Calculated properties

formula; theory; R(Se-Br_LG) in the reactant, LG = leaving group [angstrom]; total Wiberg-Mayer bond order to the leaving ligand; relaxed force constant of the cleaved bond, before cleavage [N/m]; Bader charge of the leaving ligand in the reactant [e]; electronic bond dissociation energy without fragment relaxation [kJ/mol]
gas-phase reaction SeHBr → SeH + Br; PBE0-D3(BJ); 2.310; 0.99; 231; -0.21; 240
the gas-phase reaction SeClBr → SeCl + Br; PBE0-D3(BJ); 2.297; 0.99; 222; -0.18; 231